Simulation summary

α-zinc orthovanadate by r²SCAN + SOC → spin splitting ΔEVB 0.00 meV, valence-band spin-splitting coefficient α 0.00 eV Å, conduction-band spin splitting 0.00 meV, coefficient α of the linear-in-k spin splitting in the conduction band 0.00 eV Å
C6H12N5NaO5 (space group P-1, no. 2) by r²SCAN + SOC → spin splitting ΔEVB 0.00 meV, valence-band spin-splitting coefficient α 0.00 eV Å, conduction-band spin splitting 0.00 meV, coefficient α of the linear-in-k spin splitting in the conduction band 0.00 eV Å
rubidium magnesium oxide (Rb2Mg3O4) (space group C2/c, no. 15) by r²SCAN + SOC → spin splitting ΔEVB 0.00 meV, valence-band spin-splitting coefficient α 0.00 eV Å, conduction-band spin splitting 0.00 meV, coefficient α of the linear-in-k spin splitting in the conduction band 0.00 eV Å
C16H15NOS (space group Cc, no. 9) by r²SCAN + SOC → spin splitting ΔEVB 0.00 meV, conduction-band spin splitting 0.00 meV
arsenic oxychloride (space group P21/c, no. 14) by r²SCAN + SOC → spin splitting ΔEVB 0.00 meV, valence-band spin-splitting coefficient α 0.00 eV Å, conduction-band spin splitting 0.00 meV, coefficient α of the linear-in-k spin splitting in the conduction band 0.00 eV Å
USr2O2N2 (space group I4/mmm, no. 139) by r²SCAN + SOC → spin splitting ΔEVB 0.00 meV, valence-band spin-splitting coefficient α 0.00 eV Å, conduction-band spin splitting 0.00 meV, coefficient α of the linear-in-k spin splitting in the conduction band 0.00 eV Å
radium gallium telluride (RaGa2Te4) (space group I422, no. 97) by r²SCAN + SOC → spin splitting ΔEVB 0.00 meV, conduction-band spin splitting 0.00 meV
C12H19BO4 (space group P-1, no. 2) by r²SCAN + SOC → spin splitting ΔEVB 0.00 meV, valence-band spin-splitting coefficient α 0.00 eV Å, conduction-band spin splitting 0.00 meV, coefficient α of the linear-in-k spin splitting in the conduction band 0.00 eV Å
sodium gold thorium telluride (Na2Au2ThTe4) (space group C2/m, no. 12) by r²SCAN + SOC → spin splitting ΔEVB 0.00 meV, valence-band spin-splitting coefficient α 0.00 eV Å, conduction-band spin splitting 0.00 meV, coefficient α of the linear-in-k spin splitting in the conduction band 0.00 eV Å
intermetallic Nb4Rh5Bi5 (space group I-4, no. 82) by r²SCAN + SOC → spin splitting ΔEVB 31 meV, valence-band spin-splitting coefficient α 0.22 eV Å, conduction-band spin splitting 7 meV, coefficient α of the linear-in-k spin splitting in the conduction band 0.08 eV Å
KHfCO7P (space group P21, no. 4) by r²SCAN + SOC → spin splitting ΔEVB 1 meV, conduction-band spin splitting 38 meV, coefficient α of the linear-in-k spin splitting in the conduction band 0.27 eV Å
magnesium copper hydride (MgCuH3) (space group Ama2, no. 40) by r²SCAN + SOC → spin splitting ΔEVB 0.00 meV, conduction-band spin splitting 0.00 meV
rubidium strontium uranium sulfide (Rb2Sr2US6) (space group C2/m, no. 12) by r²SCAN + SOC → spin splitting ΔEVB 0.00 meV, valence-band spin-splitting coefficient α 0.00 eV Å, conduction-band spin splitting 0.00 meV, coefficient α of the linear-in-k spin splitting in the conduction band 0.00 eV Å
Zn2AsPO7 (space group Cm, no. 8) by r²SCAN + SOC → spin splitting ΔEVB 0.00 meV, conduction-band spin splitting 0.00 meV
Ac2ClF5 (space group Immm, no. 71) by r²SCAN + SOC → spin splitting ΔEVB 0.00 meV, valence-band spin-splitting coefficient α 0.00 eV Å, conduction-band spin splitting 0.00 meV, coefficient α of the linear-in-k spin splitting in the conduction band 0.00 eV Å
ScLi4SbO6 (space group C2, no. 5) by r²SCAN + SOC → spin splitting ΔEVB 0.00 meV, conduction-band spin splitting 0.00 meV
C11H6ClMnO4S (space group P-1, no. 2) by r²SCAN + SOC → spin splitting ΔEVB 0.00 meV, valence-band spin-splitting coefficient α 0.00 eV Å, conduction-band spin splitting 0.00 meV, coefficient α of the linear-in-k spin splitting in the conduction band 0.00 eV Å
cesium copper gold sulfide (CsCu2AuS2) (space group C2/m, no. 12) by r²SCAN + SOC → spin splitting ΔEVB 0.00 meV, valence-band spin-splitting coefficient α 0.00 eV Å, conduction-band spin splitting 0.00 meV, coefficient α of the linear-in-k spin splitting in the conduction band 0.00 eV Å
Sr3PBr3 (space group I4132, no. 214) by r²SCAN + SOC → spin splitting ΔEVB 0.00 meV, conduction-band spin splitting 0.00 meV
SbP4O12 (space group P-1, no. 2) by r²SCAN + SOC → spin splitting ΔEVB 0.00 meV, valence-band spin-splitting coefficient α 0.00 eV Å, conduction-band spin splitting 0.00 meV, coefficient α of the linear-in-k spin splitting in the conduction band 0.00 eV Å
K2Cd2(SO4)3 (space group P212121) by r²SCAN + SOC → spin splitting ΔEVB 0.00 meV, conduction-band spin splitting 0.00 meV
VLiTe3O12 (space group P2, no. 3) by r²SCAN + SOC → spin splitting ΔEVB 0.00 meV, conduction-band spin splitting 0.00 meV
C18H26Lu2N2O20 (space group P-1) by r²SCAN + SOC → spin splitting ΔEVB 0.00 meV, valence-band spin-splitting coefficient α 0.00 eV Å, conduction-band spin splitting 0.00 meV, coefficient α of the linear-in-k spin splitting in the conduction band 0.00 eV Å
cesium hexachlorotantalate (space group C2/c, no. 15) by r²SCAN + SOC → spin splitting ΔEVB 0.00 meV, valence-band spin-splitting coefficient α 0.00 eV Å, conduction-band spin splitting 0.00 meV, coefficient α of the linear-in-k spin splitting in the conduction band 0.00 eV Å
KPaV2O8 (space group P-3m1) by r²SCAN + SOC → spin splitting ΔEVB 0.00 meV, valence-band spin-splitting coefficient α 0.00 eV Å, conduction-band spin splitting 0.00 meV, coefficient α of the linear-in-k spin splitting in the conduction band 0.00 eV Å
rubidium strontium tantalum oxide (Rb3Sr2TaO6) (space group C2/m, no. 12) by r²SCAN + SOC → spin splitting ΔEVB 0.00 meV, valence-band spin-splitting coefficient α 0.00 eV Å, conduction-band spin splitting 0.00 meV, coefficient α of the linear-in-k spin splitting in the conduction band 0.00 eV Å
C3H10N2O2 (space group Pna21) by r²SCAN + SOC → spin splitting ΔEVB 0.00 meV, conduction-band spin splitting 0.00 meV
LaBiSe3 (space group P21/m) by r²SCAN + SOC → spin splitting ΔEVB 0.00 meV, valence-band spin-splitting coefficient α 0.00 eV Å, conduction-band spin splitting 0.00 meV, coefficient α of the linear-in-k spin splitting in the conduction band 0.00 eV Å
ThRb2I4Cl2 (space group C2/m, no. 12) by r²SCAN + SOC → spin splitting ΔEVB 0.00 meV, valence-band spin-splitting coefficient α 0.00 eV Å, conduction-band spin splitting 0.00 meV, coefficient α of the linear-in-k spin splitting in the conduction band 0.00 eV Å
Cu2Zn(SO3)2·2H2O (space group P21/c, no. 14) by r²SCAN + SOC → spin splitting ΔEVB 0.00 meV, valence-band spin-splitting coefficient α 0.00 eV Å, conduction-band spin splitting 0.00 meV, coefficient α of the linear-in-k spin splitting in the conduction band 0.00 eV Å
CuNa4KO2Se (space group P4/mmm, no. 123) by r²SCAN + SOC → spin splitting ΔEVB 0.00 meV, valence-band spin-splitting coefficient α 0.00 eV Å, conduction-band spin splitting 0.00 meV, coefficient α of the linear-in-k spin splitting in the conduction band 0.00 eV Å
CsC4O2N2H3S (space group C2/m, no. 12) by r²SCAN + SOC → spin splitting ΔEVB 0.00 meV, valence-band spin-splitting coefficient α 0.00 eV Å, conduction-band spin splitting 0.00 meV, coefficient α of the linear-in-k spin splitting in the conduction band 0.00 eV Å